{"formula": "Cd2Si2P3Bi", "sg": "C2", "xc": "HISS", "calculated energy gap [eV]": 1.5}